DFT results

## α-cristobalite SiO2(101) with 4.9 single silanols per nm², surface O atom (bonded to H and Si, and to Hf of the adsorbate; level with the adsorbate-free surface's top heavy atom) beside the adsorbed product of the step Hf-O-H* + SiMe3(NMe2) → Hf-O-SiMe3* + HNMe2 (earlier: HfCl4 binds at O-H and loses Cl as HCl, then H2O replaces the grafted group's Cl with OH, releasing HCl (three times)), coverage 0.61 per nm²
PBEsol ΔSCF on r2SCAN+rVV10 geometries results
remark: its lab check passed, but had no case like this; the product may have lower forms
O 1s XPS peak position on a binding-energy scale zeroed at the adsorbate-free surface's vacuum level and calibrated with one measured line: 539.48 eV
EB(O 1s) − EB(substrate O 1s): 1.54 eV